zinc oxide (ZnO), Ag_Zn–Li_i complex / HSE06 / binding energy (positive if they attract) (Ag_Zn(0) + Li_i(+1) → Ag_Zn–Li_i(+1)): 0.31 eV / binding energy (positive if they attract) (Ag_Zn(-1) + Li_i(+1) → Ag_Zn–Li_i(0)): 0.83 eV